Simulation summary

| crystal | symmetry | system | method | remark | result |
|---|---|---|---|---|---|
| H2S adsorbed on bare monoclinic HfO2(-111) | - | coverage 0.76 per nm², intact | rev-vdW-DF2//r2SCAN+rVV10 | not checked against measurements; at best metastable, as a reacted form is lower in r2SCAN+rVV10 | adsorption energy (negative if bound) -0.80 eV |
| Ru(0001): cyclo[CCHCH(O)CH2CH2CH]* → cyclo[CCCH2CH2CH(O)CH]* + H* | - | - | rev-vdW-DF2 | this method missed its lab check | activation barrier from the adsorbed reactant 0.44 eV |
| In at the Σ3 (111)[1-10] symmetric tilt grain boundary in bcc Mo | - | one solute atom per 0.69 nm² | RPBE | only its sign in r2SCAN was checked against measurements | Rice-Wang change in the work of separation per solute atom (negative if embrittling) (solute at its most stable site on either fracture surface) -1.24 eV |
| gas-phase reaction Cr(CO)5(NH3) → Cr(CO)5 + NH3 | - | - | PBE0-D3(BJ) | this method missed its lab check | bond dissociation enthalpy at 298 K 120.7 kJ/mol; reaction entropy at 298 K and 1 bar 146 J/(mol K) |
| reaction of adsorbed Ti(NH3)I2 to give adsorbed Ti(NH2)(HI)I on a slab of TiN(100) terminated by N/Ti | - | - | harmonic transition-state theory on r2SCAN+rVV10//rev-vdW-DF2 | the same calculation in rev-vdW-DF2 missed its lab check on barriers; only an estimate, as no saddle converged | log10 of the forward rate constant in s⁻¹ (200 °C) 0.6; log10 of the forward rate constant in s⁻¹ (300 °C) 2.8; log10 of the forward rate constant in s⁻¹ (400 °C) 4.3; log10 of the backward rate constant in s⁻¹ (300 °C) 13.1 |
| reaction SiH2N(CH3)2* → SiHN(CH3)2* + H* on Ru/Si-terminated CsCl-type RuSi(110) | - | - | harmonic transition-state theory on rev-vdW-DF2 | this method missed its lab check on barriers | log10 of the forward rate constant in s⁻¹ (200 °C) 9.1; log10 of the forward rate constant in s⁻¹ (300 °C) 10.0; log10 of the forward rate constant in s⁻¹ (400 °C) 10.5; log10 of the backward rate constant in s⁻¹ (300 °C, per site at unit coverages) 10.6 |
| fluorinated (10-10)-oriented wurtzite ZnO, fluorine areal density 11.9×10¹⁴ cm⁻² | - | reaction Zn* + 2 F* + 2 CH3CN(g) → Zn vacancy + ZnF2(CH3CN)2(g) at a top Zn atom (originally bonded to 4 F and 1 O), periodic surface cell, 1.34 nm² in area | RPBE//r2SCAN+rVV10 | not checked against measurements; the surface is metastable, as it has a lower form | overall reaction energy per atom removed 0.91 eV |
| a-InGaZnO4 (cooling rate 270 K/ps) | - | O atom (bonded to 1 In, 2 Ga and 1 Zn; 2.83 Å from the defect) at an O vacancy holding one H (charge -1; as H on metal; the missing O was bonded to 2 In, 1 Ga and 1 Zn; nearest metals In at 1.9 Å, Ga at 1.9 Å, Zn at 2.0 Å, In at 2.7 Å and Ga at 3.6 Å) | HSE06 on r2SCAN geometries | such values missed their lab check; a learned potential made the glass; it may ionize in a larger cell; metals trap two of the electrons, and in HSE06 such forms are almost never as stable as charge +1 | quadrupole coupling C_Q of ¹⁷O 2.06 MHz |
| SiCl4 adsorbate on a clean TiC(100) substrate | - | coverage 0.82 × 10¹⁴ cm⁻², molecular state | vdW-DF2 | - | shortest bond from adsorbate Si to surface C 1.84 Å |
| hydrogen-terminated Si(110) surface | - | band of the Ge-H stretch of GeH bonded to Ge and two Si (2 modes per cell) at the reacting site before the step H* + H* → H2(g) (at two bonded surface atoms (Ge-H and Ge-H)), computational cell 1.3 nm² in area | r2SCAN+rVV10 | not checked against measurements; this method's intensities are noisy on Si and Ge, and weak ones by twofold or more | infrared intensity (per cell, field normal to the surface) 31 km/mol |
| the reaction CH3CH2CH2CH3* → CH3CH2CH2CH2* + H* on Al-terminated Al3Ti(110) | - | - | harmonic transition-state theory on RPBE//rev-vdW-DF2 | - | log10 of the backward rate constant in s⁻¹ (300 °C, per site at unit coverages) 4.3; log10 of the reaction probability per collision from the gas (300 °C) -20.2 |
| reaction Rh(cod)(Cp)* + H* → Rh(cod)* + CpH* on Rh(111) | - | cod: 1,5-cyclooctadiene | rev-vdW-DF2 | this method puts whole depositions too far uphill | reaction energy (each species adsorbed separately) -1.42 eV |
| CH3 precursor or reactant on a fluorinated α-Al2O3(0001) surface with 15.3 bridging fluorine atoms per nm² | - | coverage 0.73 × 10¹⁴ cm⁻², molecular state | HSE06-D3//r2SCAN+rVV10 | not checked against measurements | adsorption energy (negative if bound) -0.13 eV |
| wurtzite GaN with Mg on 33.3% of the cation sites and Nb on 16.7% of the cation sites | - | stress-free, one quasi-random Ga24Mg16Nb8N48 cell, single domain | HSE06 | not checked against measurements | elastic constant C11 260 GPa; elastic constant C12 116 GPa; elastic constant C13 96 GPa; elastic constant C33 202 GPa; elastic constant C44 75 GPa |
| 2H-MoTe2 | P63/mmc, hexagonal | Ru at the Mo position (RuMo) | r2SCAN+rVV10 | - | Bader charge of the Ru atom (defect charge +2) -0.08 e; Bader charge of the Ru atom (defect charge +1) -0.08 e; Bader charge of the Ru atom (defect charge 0) -0.11 e; Bader charge of the Ru atom (defect charge -1) -0.10 e |
| a-Si3N4 with 4.3 NH2/nm² and 4.3 NH/nm² | - | reaction MoF6 → MoF5* + F* at a full inhibitor layer of acetic acid (bound by AcOH + NH2* → C2H3O2* + NH3; 4.3 per nm²), less one molecule per cell,, 1.16 nm² of surface per supercell | r2SCAN+rVV10 | one patch of a glass that a learned potential made; the slab has a lower form | Bader charge of the reacting Si atom at the transition state 3.22 e; Bader charge of the reacting N atom at the transition state -1.62 e; Bader charge of the reacting Mo atom at the transition state 3.06 e; Bader charge of the reacting F atom at the transition state -0.81 e |
| amorphous Ga-Zn mixed oxide with a molar Ga-to-Zn ratio of 1:5 | - | O atom (neighbours Zn at 1.90 Å (which has 3 O), Zn at 1.92 Å (3 O), Zn at 1.97 Å (4 O), Zn at 2.08 Å (4 O); 2.61 Å from the defect) at an O vacancy (charge +2; the missing O was bonded to 1 Ga and 3 Zn; nearest metals Zn at 2.3 Å, Zn at 2.4 Å, Ga at 2.7 Å, Zn at 2.7 Å and Zn at 3.2 Å) | HSE06 ΔSCF on r2SCAN geometries | not checked against measurements; a learned potential made the glass; without the cell's charged background, about 0.2 eV higher per unit of positive charge | core-level O 1s binding-energy shift (relative to its element's mean in the defect-free film) 1.34 eV |
| borophosphosilicate glass (BPSG) with 3 B and 2 P atoms per 14 Si atoms (Si28B6P4O75 cell) | - | reaction P-O + H2O → P-OH + H-O of one molecule with one P-O bond, local environment of one typical 1.57 Å bond: 4 O around the attacked P, 1 P and 1 Si around the departing O, with a 127° bond angle at the latter | transition-state theory on r2SCAN+rVV10 | not checked against measurements; the glass is a bond-switching model; other bonds change too; the highest of 3 saddles; the H passes by way of another atom; includes the molecule's move from another atom, where it may react more easily; rough, as the saddle's unstable mode wasn't resolved; a higher saddle may lie on the way; no tunnelling or back reaction | log10 of the prefactor in s⁻¹ (including the zero-point term, 25 °C) 13.6; log10 of the rate constant in s⁻¹ (once the molecule is beside the bond, 400 °C) 1.2; log10 of the prefactor in s⁻¹ (including the zero-point term, 400 °C) 13.5; log10 of the rate constant in s⁻¹ (once the molecule is beside the bond, 900 °C) 6.5; log10 of the prefactor in s⁻¹ (including the zero-point term, 900 °C) 13.5 |
| gas-phase electron-impact dissociative ionization e + SnCl2(NH2)2 → SnCl(NH2)2⁺ + Cl + 2e | - | - | CCSD(T)//ωB97X-D3(BJ) | not checked against measurements | thermochemical threshold energy at 0 K 11.10 eV |
| [Pd(H2O)4]²⁺(aq) + NH3(aq) ⇌ [Pd(NH3)(H2O)3]²⁺(aq) + H2O | - | - | ωB97M-V/C-PCM//B3LYP-D4 with no outer waters | the same calculation in ωB97M-V/SMD missed its lab check | log10 of the binding constant at 25 °C 16.5 |
| zinc-blende-type AlN alloyed with Mg and V at cation fractions of 33.3% and 16.7%, respectively | - | fully relaxed Al24Mg16V8N48 supercell, one special quasi-random structure | r2SCAN+rVV10 | not checked against measurements | energy relative to the wurtzite phase 45.5 meV per formula unit |
| gas-phase ligand exchange between MoOCl3 and AlH3 to form MoH(O)Cl2 and AlH2Cl | - | - | ωB97X-D3(BJ) | - | Mo-H distance (new bond in the first product) 1.66 Å; Mo-H Mayer bond order (new bond in the first product) 0.95; Hirshfeld charge on the Mo in the first product 0.72 e; Al-Cl distance (new bond in the second product) 2.10 Å; Al-Cl Mayer bond order (new bond in the second product) 1.18; Hirshfeld charge on the Al in the second product 0.52 e |
| monoclinic ZrO2 | - | Pt at the Zr position (PtZr), most favourable atomic arrangement for each defect charge | r2SCAN | the supercell may bias an open shell's anisotropy; not checked against measurements | slope of the formation energy with tensile biaxial strain in the (001) plane (charge +1, Fermi level at the valence band top) 136 meV/%; slope of the formation energy with tensile strain under uniaxial stress along [100] (charge +1, Fermi level at the valence band top) 22 meV/% |
| C2H5_ad → C2H4_ad + H_ad on PtSi (011) (Si-terminated, axes b < a < c) | - | - | optB88-vdW//rev-vdW-DF2 | not checked against measurements | reaction energy (each species adsorbed separately) -0.10 eV |
| gaseous Ag(C2H4) | - | name: (ethylene)silver | ωB97M-V//ωB97X-D3(BJ) | - | Ag 5s share of the orbital emptied by vertical ionization 91 %; share of the orbital emptied by vertical ionization that lies outside the free atoms' occupied shells 5 %; root-mean-square radius of the orbital emptied by vertical ionization 2.0 Å |
| V_O+2H complex in a-InGaZnO (In:Ga:Zn = 2:1:1) | - | per-site values, averaged | HSE06 + transition-state theory with r2SCAN prefactors | a learned potential made the glass; not checked against measurements | log10 of the lowest-barrier hop's rate per second (charge 0, from two H on metals to one H on metal and a hydroxyl, at 100 °C) 1.0; log10 of the lowest-barrier hop's rate per second (charge 0, from two H on metals to one H on metal and a hydroxyl, at 250 °C) 4.4; log10 of the lowest-barrier hop's rate per second (charge 0, from two H on metals to one H on metal and a hydroxyl, at 400 °C) 6.4 |
| gaseous Te(OH)2 | - | - | PBE0-D3(BJ) | - | Te-O distance (centre to ligand) 1.949 Å; intrinsic atomic orbital charge on the central Te 0.84 e; Bader charge on the central Te 1.11 e |
| α-quartz SiO2 | - | As–H complex (As_Si–H_i), total magnetic moment 1 μB for q = +1 and 0 μB for q = 0, metastable configuration at q = 0 | DD-r2SCAN | one charge is never the lowest (negative U); such barriers missed their lab check, and real ones can be far lower | classical capture barrier from the configuration-coordinate curves (hole capture at charge 0) 1.23 eV; Marcus capture barrier (hole capture at charge 0) 0.46 eV |
| O_i in a-Ga2O3 | - | site optimized at q = 0 to a peroxide unit, with Ga neighbors 1.89 and 2.02 Å from one O and 1.88 and 2.05 Å from the other | HSE06 | a learned potential made the glass; not checked against measurements, and a related check on crystals missed; a single hole may be bound too weakly; one site in one model | transition level below conduction band (0/-1) 1.16 eV; transition level below conduction band (-1/-2) 2.27 eV; transition level above valence band (0/-1) 2.27 eV; transition level above valence band (-1/-2) 1.16 eV |
| gas-phase dissociative electron attachment e⁻ + GeMeF → GeF⁻ + CH3 | - | - | B2GP-PLYP-D3(BJ)//ωB97X-D3(BJ) | not checked against measurements | thermochemical threshold energy at 0 K 1.81 eV |
| gas-phase reaction Rh(Me-amd)(C2H4)2 + NH3 → Rh(NH2)(C2H4)2 + HMe-amd | - | Me-amd: N,N'-dimethylacetamidinato | CCSD(T)//PBE0-D3(BJ) | not checked against measurements | reaction enthalpy at 298 K 138.9 kJ/mol |
| Ti2Cu | I4/mmm | r2SCAN structure | HSE06 + Boltzmann transport with a constant mean free path | the same calculation in r2SCAN missed its lab check | ordinary weak-field Hall coefficient at 295 K (negative if electron-like) (field along a) 6.14 ×10⁻¹⁰ m³/C; ordinary weak-field Hall coefficient at 295 K (negative if electron-like) (field along c) 1.63 ×10⁻¹⁰ m³/C; ordinary weak-field Hall coefficient at 295 K (negative if electron-like) (averaged over directions) 4.64 ×10⁻¹⁰ m³/C |